formula & space group & system & functional & remark & result & measured \\
\hline
gamma-Cu$_{3}$Sn & Fm$\bar{3}$m & - & HSEsol & - & computed energy gap 0.00 eV & Cu3Sn (phase not stated): band gap 0 eV (a metal, no gap) \\
RuFeO$_{3}$ & R3c & - & GAM & doubtful: the cell isn't fully relaxed & electronic density of states near the Fermi level (within about 0.2 eV) 0.491 states/eV per atom; near-E$_{F}$ spin polarization -85.35 %; largest on-site spin moment 3.864 μ_B & - \\
Co$_{2}$Ni$_{3}$Pt$_{3}$Al$_{4}$ & Pm & - & PBEsol+DMFT & - & long-time d-shell moment in the paramagnet (maximum over sites) 0.706 μ_B; maximum equal-time d-shell moment 1.572 μ_B; effective mass enhancement 1.738 & - \\
carbon dioxide & Cmce & under 2 GPa pressure & PBE0 & - & computed minimum direct band gap 10.19 eV & - \\
MgTl$_{2}$HfTe$_{4}$ & P4/nbm & - & LDA & doubtful: it includes the strain energy of another functional's geometry & total-energy difference E − E(ordered I$\bar{4}$2m) 2.698 meV atom⁻¹ & - \\
Mg$_{3}$Pb$_{4}$S$_{3}$Se$_{4}$ & R3m & - & PET-OMAD-S (machine-learned potential) & - & Hill shear modulus 29.65 GPa; E$_{VRH}$ 75.80 GPa; single-crystal elastic constant C11 85.52 GPa; single-crystal elastic constant C12 36.70 GPa; single-crystal elastic constant C13 42.94 GPa; single-crystal elastic constant C33 99.33 GPa & - \\
Ba$_{2}$AsVN$_{4}$ & P4mm & same cell size and shape as Ba$_{2}$SbVN$_{4}$ & WC & - & computed energy gap 0.00 eV & - \\
Ni$_{3}$Ag$_{6}$Sn$_{2}$Bi & P3m1 & - & r2SCAN & - & density 9.990 g/cm³; mean distance to the closest neighbouring atom 2.668 angstrom; unit-cell edge length a 4.468 angstrom; lattice constant c 12.21 angstrom; avg. 1NN shell distance (Ag site) 2.908 angstrom & - \\
Bi$_{2}$SbS$_{2}$ & C2/m & +3% (001) biaxial strain & HSE06 & - & computed minimum direct band gap 0.894 eV; ΔE vs. the undeformed cell 6.731 meV atom⁻¹; ⟨σ$_{∥}$⟩ (tension positive) 1.334 GPa & - \\
CsCuF$_{6}$ & R$\bar{3}$ & +1.5% (10$\bar{1}$0) biaxial strain & PBEsol & doubtful & m$_{e}$* 2.77 m_e & - \\
Lu$_{6}$P$_{2}$SbAs$_{3}$ & Cm & - & PBEsol & - & volume per atom 22.3 Å3/atom & - \\
La2Pd2AlInGa4 & Pmm2 & - & MACE-MPA-0 (machine-learned potential) & - & Hill shear modulus 31.11 GPa; E$_{VRH}$ 81.63 GPa; Hill-averaged Poisson ratio 0.312; longitudinal acoustic velocity (polycrystalline average) 3.993 km s⁻¹; aggregate shear-wave velocity V$_{S}$ 2.087 km s⁻¹; Debye temperature from elastic wave velocities 251.2 K & - \\